{"compound": "gas-phase reaction Li(OMe) → Li + OMe", "method": "a collision-limit estimate on r²SCAN-D4//PBE0-D3(BJ)", "remark": "not checked against measurements", "log10 of an upper bound on the high-pressure rate constant in s⁻¹ (200 °C)": -21.8, "log10 of an upper bound on the high-pressure rate constant in s⁻¹ (300 °C)": -15.1, "log10 of an upper bound on the high-pressure rate constant in s⁻¹ (400 °C)": -10.4}
{"compound": "gas-phase reaction Zr(OMe)3(OiPr) → Zr(OMe)3 + OiPr", "method": "a collision-limit estimate on ωB97M(2)//PBE0-D3(BJ)", "remark": "not checked against measurements", "log10 of an upper bound on the high-pressure rate constant in s⁻¹ (200 °C)": -32.9, "log10 of an upper bound on the high-pressure rate constant in s⁻¹ (300 °C)": -23.6, "log10 of an upper bound on the high-pressure rate constant in s⁻¹ (400 °C)": -17.1}
{"compound": "the gas-phase reaction GePhCl3 → GeCl3 + Ph", "method": "a collision-limit estimate on CCSD(T)//PBE0-D3(BJ)", "remark": "not checked against measurements", "log10 of an upper bound on the high-pressure rate constant in s⁻¹ (200 °C)": -21.9, "log10 of an upper bound on the high-pressure rate constant in s⁻¹ (300 °C)": -14.7, "log10 of an upper bound on the high-pressure rate constant in s⁻¹ (400 °C)": -9.6}
{"compound": "gas-phase reaction V(SiH3)Cl3 → VCl3 + SiH3", "method": "a collision-limit estimate on r²SCAN-D4//PBE0-D3(BJ)", "remark": "not checked against measurements", "log10 of an upper bound on the high-pressure rate constant in s⁻¹ (200 °C)": 1.4, "log10 of an upper bound on the high-pressure rate constant in s⁻¹ (300 °C)": 4.2, "log10 of an upper bound on the high-pressure rate constant in s⁻¹ (400 °C)": 6.2}
{"compound": "gas-phase reaction NbF4(NiPr2) → NbF4 + NiPr2", "method": "a collision-limit estimate on ωB97M(2)//PBE0-D3(BJ)", "remark": "not checked against measurements", "log10 of an upper bound on the high-pressure rate constant in s⁻¹ (200 °C)": -14.3, "log10 of an upper bound on the high-pressure rate constant in s⁻¹ (300 °C)": -8.3, "log10 of an upper bound on the high-pressure rate constant in s⁻¹ (400 °C)": -4.1}
{"compound": "gas-phase reaction AlCl2(dmp) → AlCl2 + dmp", "system": "dmp: 3-dimethylaminopropyl", "method": "a collision-limit estimate on ωB97M-V//PBE0-D3(BJ)", "remark": "not checked against measurements", "log10 of an upper bound on the high-pressure rate constant in s⁻¹ (200 °C)": -31.2, "log10 of an upper bound on the high-pressure rate constant in s⁻¹ (300 °C)": -22.1, "log10 of an upper bound on the high-pressure rate constant in s⁻¹ (400 °C)": -15.7}
{"compound": "the gas-phase reaction MgMe2 → MgMe + Me", "method": "a collision-limit estimate on ωB97M-V//PBE0-D3(BJ)", "remark": "not checked against measurements", "log10 of an upper bound on the high-pressure rate constant in s⁻¹ (200 °C)": -13.2, "log10 of an upper bound on the high-pressure rate constant in s⁻¹ (300 °C)": -7.9, "log10 of an upper bound on the high-pressure rate constant in s⁻¹ (400 °C)": -4.1}
{"compound": "the gas-phase reaction [Sn(NH2)2]2 → 2 Sn(NH2)2", "method": "a collision-limit estimate on PBE0-D3(BJ)", "remark": "not checked against measurements", "log10 of an upper bound on the high-pressure rate constant in s⁻¹ (200 °C)": 4.2, "log10 of an upper bound on the high-pressure rate constant in s⁻¹ (300 °C)": 6.9, "log10 of an upper bound on the high-pressure rate constant in s⁻¹ (400 °C)": 8.8}
{"compound": "gas-phase reaction Hf(NMe2)3(OMe) → Hf(NMe2)3 + OMe", "method": "a collision-limit estimate on CCSD(T)//PBE0-D3(BJ)", "remark": "not checked against measurements", "log10 of an upper bound on the high-pressure rate constant in s⁻¹ (200 °C)": -38.2, "log10 of an upper bound on the high-pressure rate constant in s⁻¹ (300 °C)": -28.3, "log10 of an upper bound on the high-pressure rate constant in s⁻¹ (400 °C)": -21.3}
{"compound": "gas-phase reaction AsH2(NCO) → AsH2 + NCO", "method": "a collision-limit estimate on r²SCAN-D4//PBE0-D3(BJ)", "remark": "not checked against measurements", "log10 of an upper bound on the high-pressure rate constant in s⁻¹ (200 °C)": -15.1, "log10 of an upper bound on the high-pressure rate constant in s⁻¹ (300 °C)": -9.3, "log10 of an upper bound on the high-pressure rate constant in s⁻¹ (400 °C)": -5.3}
{"compound": "gas-phase reaction ReBr4 → ReBr3 + Br", "method": "a collision-limit estimate on ωB97M-V//PBE0-D3(BJ)", "remark": "not checked against measurements; a ground state's spin is unsure", "log10 of an upper bound on the high-pressure rate constant in s⁻¹ (200 °C)": -9.2, "log10 of an upper bound on the high-pressure rate constant in s⁻¹ (300 °C)": -4.6, "log10 of an upper bound on the high-pressure rate constant in s⁻¹ (400 °C)": -1.3}
{"compound": "the gas-phase reaction Sn(SMe)4 → Sn(SMe)3 + SMe", "method": "a collision-limit estimate on CCSD(T)//PBE0-D3(BJ)", "remark": "not checked against measurements", "log10 of an upper bound on the high-pressure rate constant in s⁻¹ (200 °C)": -10.7, "log10 of an upper bound on the high-pressure rate constant in s⁻¹ (300 °C)": -5.3, "log10 of an upper bound on the high-pressure rate constant in s⁻¹ (400 °C)": -1.6}
{"compound": "the gas-phase reaction SnEtCl3 → SnCl3 + Et", "method": "a collision-limit estimate on r²SCAN-D4//PBE0-D3(BJ)", "remark": "not checked against measurements", "log10 of an upper bound on the high-pressure rate constant in s⁻¹ (200 °C)": -7.0, "log10 of an upper bound on the high-pressure rate constant in s⁻¹ (300 °C)": -2.3, "log10 of an upper bound on the high-pressure rate constant in s⁻¹ (400 °C)": 0.9}
{"compound": "gas-phase reaction [BH2F]2 → 2 BH2F", "method": "a collision-limit estimate on r²SCAN-D4//PBE0-D3(BJ)", "remark": "not checked against measurements", "log10 of an upper bound on the high-pressure rate constant in s⁻¹ (200 °C)": 9.0, "log10 of an upper bound on the high-pressure rate constant in s⁻¹ (300 °C)": 10.6, "log10 of an upper bound on the high-pressure rate constant in s⁻¹ (400 °C)": 11.7}
{"compound": "gas-phase reaction WCl5(OEt) → WCl5 + OEt", "method": "a collision-limit estimate on CCSD(T)//PBE0-D3(BJ)", "remark": "not checked against measurements; spin-orbit coupling is treated only roughly", "log10 of an upper bound on the high-pressure rate constant in s⁻¹ (200 °C)": -11.2, "log10 of an upper bound on the high-pressure rate constant in s⁻¹ (300 °C)": -5.8, "log10 of an upper bound on the high-pressure rate constant in s⁻¹ (400 °C)": -2.0}
{"compound": "gas-phase reaction Ta(OtBu)5 → Ta(OtBu)4 + OtBu", "method": "a collision-limit estimate on ωB97M(2)//PBE0-D3(BJ)", "remark": "not checked against measurements", "log10 of an upper bound on the high-pressure rate constant in s⁻¹ (200 °C)": -24.9, "log10 of an upper bound on the high-pressure rate constant in s⁻¹ (300 °C)": -16.6, "log10 of an upper bound on the high-pressure rate constant in s⁻¹ (400 °C)": -10.9}
{"compound": "the gas-phase reaction W(CO)5(NH3) → W(CO)4(NH3) + CO", "method": "a collision-limit estimate on CCSD(T)//PBE0-D3(BJ)", "remark": "not checked against measurements", "log10 of an upper bound on the high-pressure rate constant in s⁻¹ (200 °C)": 1.0, "log10 of an upper bound on the high-pressure rate constant in s⁻¹ (300 °C)": 4.2, "log10 of an upper bound on the high-pressure rate constant in s⁻¹ (400 °C)": 6.4}
{"compound": "the gas-phase reaction SeH(tBu) → SeH + tBu", "method": "a collision-limit estimate on PBE0-D3(BJ)", "remark": "not checked against measurements", "log10 of an upper bound on the high-pressure rate constant in s⁻¹ (200 °C)": -7.9, "log10 of an upper bound on the high-pressure rate constant in s⁻¹ (300 °C)": -3.4, "log10 of an upper bound on the high-pressure rate constant in s⁻¹ (400 °C)": -0.2}
{"compound": "the gas-phase reaction AlCl3(NMe3) → AlCl3 + NMe3", "method": "a collision-limit estimate on ωB97M(2)//PBE0-D3(BJ)", "remark": "not checked against measurements", "log10 of an upper bound on the high-pressure rate constant in s⁻¹ (200 °C)": -1.6, "log10 of an upper bound on the high-pressure rate constant in s⁻¹ (300 °C)": 2.0, "log10 of an upper bound on the high-pressure rate constant in s⁻¹ (400 °C)": 4.5}
{"compound": "gas-phase reaction GaH2(NEtMe) → GaH2 + NEtMe", "method": "a collision-limit estimate on CCSD(T)//PBE0-D3(BJ)", "remark": "not checked against measurements", "log10 of an upper bound on the high-pressure rate constant in s⁻¹ (200 °C)": -19.5, "log10 of an upper bound on the high-pressure rate constant in s⁻¹ (300 °C)": -12.9, "log10 of an upper bound on the high-pressure rate constant in s⁻¹ (400 °C)": -8.2}
{"compound": "gas-phase reaction PH2(OMe) → PH2 + OMe", "method": "a collision-limit estimate on ωB97M(2)//PBE0-D3(BJ)", "remark": "not checked against measurements", "log10 of an upper bound on the high-pressure rate constant in s⁻¹ (200 °C)": -18.5, "log10 of an upper bound on the high-pressure rate constant in s⁻¹ (300 °C)": -12.1, "log10 of an upper bound on the high-pressure rate constant in s⁻¹ (400 °C)": -7.6}
{"compound": "gas-phase reaction PtCl2(cod) → PtCl(cod) + Cl", "system": "cod: 1,5-cyclooctadiene", "method": "a collision-limit estimate on ωB97M-V//PBE0-D3(BJ)", "remark": "not checked against measurements", "log10 of an upper bound on the high-pressure rate constant in s⁻¹ (200 °C)": -21.0, "log10 of an upper bound on the high-pressure rate constant in s⁻¹ (300 °C)": -14.2, "log10 of an upper bound on the high-pressure rate constant in s⁻¹ (400 °C)": -9.5}
{"compound": "gas-phase reaction SbH2Me → SbH2 + Me", "method": "a collision-limit estimate on r²SCAN-D4//PBE0-D3(BJ)", "remark": "not checked against measurements", "log10 of an upper bound on the high-pressure rate constant in s⁻¹ (200 °C)": -6.4, "log10 of an upper bound on the high-pressure rate constant in s⁻¹ (300 °C)": -2.2, "log10 of an upper bound on the high-pressure rate constant in s⁻¹ (400 °C)": 0.7}
{"compound": "gas-phase reaction RhCp(CO)(NMe3) → RhCp(NMe3) + CO", "method": "a collision-limit estimate on r²SCAN-D4//PBE0-D3(BJ)", "remark": "not checked against measurements", "log10 of an upper bound on the high-pressure rate constant in s⁻¹ (200 °C)": -7.9, "log10 of an upper bound on the high-pressure rate constant in s⁻¹ (300 °C)": -3.1, "log10 of an upper bound on the high-pressure rate constant in s⁻¹ (400 °C)": 0.2}